Computed values

Calculations on K₂Se₄TaTl (I4̄2m, no. 121) with LDA yield an electron band mass of 0.96 m_e. Calculations on MgO₈Sb₄ (P1̄, no. 2) with r2SCAN yield an electron band mass of 1.33 m_e. With PBEsol, we obtain for Cs2Ag2TiTe4 (C222) an electron band mass of 0.72 m_e. With PBEsol, we obtain for CaCdI₂O₂Pb (Cm, no. 8) an electron band mass of 0.57 m_e.